We ran r2SCAN+rVV10 on a film of B20 PdGa(110) on tetragonal Ga2AsP(100) [zincblende (110)] and found that its shortest interfacial contact distance is 2.30 Å and its interface dipole (ID) is -0.302 eV.